## Bi₂Li₂SSe₃ in No. 44
PET-MAD-S 1.6 (machine-learned potential) results
minimum optical phonon frequency ω_min at the Γ point (imaginary modes negative): -89.50 cm⁻¹

## MnFe4Co5 in P2/m
PBEsol results
remark: doubtful
atomic volume: 10.2 Å³ per atom

## GaInN₂ in No. 8, uniaxially strained by +1% along [010]
PBE results
atomic volume: 13.9 Å³ per atom

## C₂K₂Pd in No. 164, uniaxially strained by +2.4% along [0001]
rSCAN results
energy relative to the unstrained structure: 9.348 meV atom⁻¹
uniaxial normal stress (compression negative): 5.398 GPa